1. trigonal Cd2SeS in P3m1: HSE06 calculated band gap 1.73 eV
2. tetragonal HgAl2S4 (mercury aluminum sulfide) in I-4: r2SCAN calculated band gap 2.49 eV
3. monoclinic CaAl2O4 (calcium aluminum oxide) in P21/m: HSE06 calculated band gap 6.89 eV
4. tetragonal SrMg2Ga2N4 (strontium magnesium gallium nitride) in P4/m: HSE06 calculated band gap 2.87 eV
5. cubic Sc3SbTe3 in Pm-3m: HSE06 with spin-orbit coupling calculated band gap 0.00 eV
6. orthorhombic Cs3Na2Cl5 (cesium sodium chloride) in Immm: HSE06 calculated band gap 6.04 eV
7. cubic K2ZrTeO6 in Fm-3m: DD-r2SCANH with spin-orbit coupling calculated band gap 5.46 eV
8. orthorhombic CsDyBeTe3 (cesium dysprosium beryllium telluride) in Cmcm: HSE06 (remark: 4f levels left out) calculated band gap 1.96 eV
9. BaAsF in P21/m: HSE06 calculated band gap 0.44 eV
10. rhombohedral Mg3WO6 (magnesium tungsten oxide) in R-3: r2SCAN+rVV10 calculated band gap 3.76 eV
11. hexagonal RbScO2 (rubidium scandium oxide) in P63/mmc: GW (G₀W₀@r2SCAN) calculated band gap 5.99 eV
12. rhombohedral CdZnTe2 (cadmium zinc telluride) in R3m: HSE06 calculated band gap 1.66 eV
13. triclinic BiTiO4 (bismuth titanium oxide) in P-1: r2SCAN calculated band gap 1.24 eV
14. tetragonal Ba4SbAsO in I4mm: HSE06 calculated band gap 1.20 eV
15. orthorhombic Ca2Cu3Si5 (calcium copper silicide) in Ibam: r2SCAN calculated band gap 0.00 eV
16. orthorhombic HgZn3S4 (mercury zinc sulfide) in Pmn21: HSE06 calculated band gap 2.39 eV